At the MEAM (force field) level, FeMnNi₆ [No. 123] (+1.5% biaxial strain in the (100) plane, other dimensions held) shows an elastic strain energy of 6.071 meV/atom and an average in-plane stress (σ_xx + σ_yy)/2 (tensile > 0) of 5.543 GPa.
According to PET-MAD-S 1.6 (machine-learned potential), LiNbO3-type lithium tantalate (+2% uniaxial strain along [11-20], other dimensions held) has an elastic strain energy of 2.909 meV/atom and a uniaxial stress (tension positive) of 4.378 GPa.
At the optB88-vdW level, hexagonal cesium magnesium chloride [No. 194] (-4.5% biaxial strain in the (0001) plane) shows an elastic strain energy of 23.14 meV/atom and an average in-plane stress (σ_xx + σ_yy)/2 (tensile > 0) of -3.109 GPa.
According to DFT-PBEsol, Mg₂O₇Zn₅ [No. 160] (+1% biaxial strain in the (10-10) plane, other dimensions held) has an elastic strain energy of 2.035 meV/atom and an average in-plane stress (σ_xx + σ_yy)/2 (tensile > 0) of 3.012 GPa.
According to non-SCC DFTB (tight binding), willemite-II silicon nitride (-3% uniaxial strain along [001]) has an elastic strain energy of 7.622 meV/atom and a uniaxial stress (tension positive) of -8.360 GPa.
At the CHGNet 0.3.0 (machine-learned potential) level, rock-salt SrO [Fm-3m] (-2% uniaxial strain along [001]) shows an elastic strain energy of 2.979 meV/atom and a uniaxial stress (tension positive) of -2.839 GPa.
According to DFT (r2SCAN), AgAu₂Sn [No. 25] (+3.6% uniaxial strain along [010], other dimensions held) (remark: doubtful: the k-mesh, or the interpolation on it, may be too coarse) has an elastic strain energy of 9.225 meV/atom and a uniaxial stress (tension positive) of 3.801 GPa.
According to SevenNet-0 (machine-learned potential), GeHfO₈Si₂ [No. 119] (+2% biaxial strain in the (110) plane, other dimensions held) has an elastic strain energy of 11.05 meV/atom and an average in-plane stress (σ_xx + σ_yy)/2 (tensile > 0) of 8.223 GPa.
At the DFT-PBE level, AlCd₃GaO₈Sn [No. 8] (-2% biaxial strain in the (010) plane) shows an elastic strain energy of 7.154 meV/atom and an average in-plane stress (σ_xx + σ_yy)/2 (tensile > 0) of -4.173 GPa.
According to PET-OMat-S (machine-learned potential), ScBi2FeO6 [R3] (+2% biaxial strain in the (0001) plane, other dimensions held) (remark: not the ground state) has an elastic strain energy of 9.643 meV/atom and an average in-plane stress (σ_xx + σ_yy)/2 (tensile > 0) of 5.319 GPa.
According to CHGNet 0.3.0 (machine-learned potential), GeN₄Si₂ [No. 160] (+2.4% uniaxial strain along [1-100], other dimensions held) has an elastic strain energy of 6.548 meV/atom and a uniaxial stress (tension positive) of 9.194 GPa.
According to RPBE, bismuth oxyselenide [No. 139] (+1.6% biaxial strain in the (110) plane, other dimensions held) has an elastic strain energy of 4.807 meV/atom and an average in-plane stress (σ_xx + σ_yy)/2 (tensile > 0) of 2.252 GPa.
At the MACE-MPA-0 (machine-learned potential) level, CoFe₃Mn₃ [No. 8] (-0.5% biaxial strain in the (100) plane) shows an elastic strain energy of 0.359 meV/atom and an average in-plane stress (σ_xx + σ_yy)/2 (tensile > 0) of -1.132 GPa.
At the DFT (LDA) level, Br₃Cl₃Cs₂Ge₂ [No. 8] (+1.5% shear strain between [001] and [010]) shows an elastic strain energy of 0.230 meV/atom and a shearing stress of 0.153 GPa.
At the DFT-PBEsol level, AlVC2 [P3m1] (-2% biaxial strain in the (0001) plane) (remark: doubtful) shows an elastic strain energy of 12.96 meV/atom.
According to PET-OMat-S (machine-learned potential), Ta₂W₃ [No. 69] (+2% uniaxial strain along [100], other dimensions held) has an elastic strain energy of 7.825 meV/atom and a uniaxial stress (tension positive) of 7.262 GPa.
According to DFT-PBEsol, NbP₂Ta [No. 25] (-1% uniaxial strain along [010]) has an elastic strain energy of 1.364 meV/atom and a uniaxial stress (tension positive) of -2.654 GPa.
At the DFT-PBEsol level, Ba₂HfO₆Pb [No. 123] (+1.5% biaxial strain in the (001) plane, other dimensions held) shows an elastic strain energy of 6.678 meV/atom and an average in-plane stress (σ_xx + σ_yy)/2 (tensile > 0) of 4.967 GPa.
According to MACE-MPA-0 (machine-learned potential), GaGeO₆Si [No. 3] (+1.5% biaxial strain in the (010) plane, other dimensions held) has an elastic strain energy of 3.823 meV/atom and an average in-plane stress (σ_xx + σ_yy)/2 (tensile > 0) of 2.396 GPa.
According to DFT-PBE, BaCaO₆Zr₂ [No. 44] (-2.25% uniaxial strain along [100]) has an elastic strain energy of 4.994 meV/atom and a uniaxial stress (tension positive) of -4.820 GPa.
According to PET-MAD-S 1.6 (machine-learned potential), B₂NP [No. 156] (+1% biaxial strain in the (11-20) plane) has an elastic strain energy of 2.695 meV/atom and an average in-plane stress (σ_xx + σ_yy)/2 (tensile > 0) of 4.983 GPa.
At the PET-OMat-S (machine-learned potential) level, TiTa2Al9 [Fmmm] (+1.5% biaxial strain in the (001) plane) shows an elastic strain energy of 6.420 meV/atom and an average in-plane stress (σ_xx + σ_yy)/2 (tensile > 0) of 4.196 GPa.
According to DFT-PBEsol, GeO₆Si₂ [No. 5] (+1.5% biaxial strain in the (001) plane) has an elastic strain energy of 1.103 meV/atom and an average in-plane stress (σ_xx + σ_yy)/2 (tensile > 0) of 1.107 GPa.
According to DFT-PBEsol, Bi₂NbO₈Ta [No. 6] (+3% uniaxial strain along [100], other dimensions held) has an elastic strain energy of 1.801 meV/atom and a uniaxial stress (tension positive) of 1.699 GPa.
At the PET-OMAD-S (machine-learned potential) level, Ge₃Ta₅ [No. 140] (+0.5% biaxial strain in the (001) plane) shows an elastic strain energy of 0.852 meV/atom and an average in-plane stress (σ_xx + σ_yy)/2 (tensile > 0) of 1.666 GPa.
At the EAM (force field) level, Co₂Cu₂Ni [No. 156] (-0.75% uniaxial strain along [0001]) shows an elastic strain energy of 0.488 meV/atom and a uniaxial stress (tension positive) of -1.829 GPa.
At the PBEsol+D3(BJ) level, anatase TiO2 [I41/amd] (+2% biaxial strain in the (001) plane) shows an elastic strain energy of 8.470 meV/atom and an average in-plane stress (σ_xx + σ_yy)/2 (tensile > 0) of 6.215 GPa.
At the MACE-MPA-0 (machine-learned potential) level, Ge₂O₈SiSn [No. 12] (-1.5% biaxial strain in the (001) plane) shows an elastic strain energy of 5.467 meV/atom and an average in-plane stress (σ_xx + σ_yy)/2 (tensile > 0) of -5.950 GPa.
At the MACE-MPA-0 (machine-learned potential) level, CaCoNiAs2 [I-4m2] (-1% biaxial strain in the (110) plane) shows an elastic strain energy of 1.037 meV/atom and an average in-plane stress (σ_xx + σ_yy)/2 (tensile > 0) of -1.042 GPa.
According to Stillinger-Weber (force field), Cd2Zn2S3Se [P3m1] (-3% biaxial strain in the (0001) plane) has an elastic strain energy of 18.46 meV/atom and an average in-plane stress (σ_xx + σ_yy)/2 (tensile > 0) of -4.368 GPa.
At the MACE-MPA-0 (machine-learned potential) level, InGaSTe [Pm] (+0.8% biaxial strain in the (001) plane) shows an elastic strain energy of 0.450 meV/atom and an average in-plane stress (σ_xx + σ_yy)/2 (tensile > 0) of 0.293 GPa.
According to DFT-PBEsol, ScAlO3 [Cm] (+0.75% biaxial strain in the (100) plane) has an elastic strain energy of 0.722 meV/atom and an average in-plane stress (σ_xx + σ_yy)/2 (tensile > 0) of 1.572 GPa.